Simulation summary

[DFT-r2SCAN] Sr₂Fe₂OS₂F₂ (space group I4/mmm, tetragonal): mean Bader basin volume (Sr) = 16.6 Å³, mean Bader basin volume (Fe) = 10.4 Å³, mean Bader basin volume (O) = 12.1 Å³, mean Bader basin volume (S) = 26.2 Å³, mean Bader basin volume (F) = 13.6 Å³
[DFT-r2SCAN] intermetallic CaCu₅Ga₂ (space group Immm, orthorhombic): interband ε2 (0.5 eV) = 93, interband ε2 (0.75 eV) = 56, interband ε2 (1 eV) = 39, interband ε2 (1.25 eV) = 30, interband ε2 (1.5 eV) = 21, interband ε2 (2 eV) = 7.0
[DFT-r2SCAN] intermetallic Sc₃ZrSn₂ (space group Cmmm, orthorhombic): interband ε2 (0.5 eV) = 39, interband ε2 (0.75 eV) = 32, interband ε2 (1 eV) = 32, interband ε2 (1.25 eV) = 25, interband ε2 (1.5 eV) = 22, interband ε2 (2 eV) = 18
[r²SCAN+U] strontium chromium hafnium oxide (Sr₃Cr₂HfO₉) (space group C2, monoclinic): electron effective mass = 20.00 electron masses
[DFT-r2SCAN] LaSc2Au4Zn (space group R-3m): formation energy = -0.73 eV per atom
[DFT-r2SCAN] intermetallic Mn₂Ni₉In (space group P4/mmm, tetragonal): field gradient Vzz (Mn) = -0.13 ×10²¹ V/m², field gradient's asymmetry (Mn) = 0.00, quadrupole coupling size (Mn) = 1.06 MHz, highest NQR line (Mn) = 0.319 MHz, field gradient Vzz (In) = 0.94 ×10²¹ V/m², field gradient's asymmetry (In) = 0.00
[DFT-r2SCAN] intermetallic Fe₂CoZn (space group P4/mmm, tetragonal): site moments (Fe) = 2.79 μB, site moments (Co) = 1.84 μB, site moments (Zn) = -0.09 μB
[DFT-HSE06] La₃PTe₂ (space group P-3m1, trigonal): computed band gap = 0.00 eV
[DFT-r2SCAN] intermetallic CaSc₂Zn₉ (space group R-3m, rhombohedral): width of hyperbolic range = 0.00 eV, mean interband ε2 from 800 to 2500 nm = 43
[DFT-r2SCAN] copper cobalt palladium selenide (CuCo₃Pd₂Se₈) (space group R3m, rhombohedral): quadrupole coupling size (Co) = 22.7 MHz, highest NQR line (Co) = 4.81 MHz
[DFT-HSE06] strontium iridium oxide (Sr₇Ir₄O₁₉) (space group P-1, triclinic): computed least direct gap = 1.92 eV
[r²SCAN+SOC] rubidium sodium scandium bromide (RbNa₂ScBr₆) (space group R3, rhombohedral): valence spin splitting = 0.00 meV, conduction spin splitting = 3 meV